Computed values

CsLa4AlTiTa4O20 in P-1 | r2SCAN | crystallographic density D_x 6.35 g/cm^3 | formation energy with respect to competing phases 55 meV atom⁻¹ | cohesion energy 7.02 eV per atom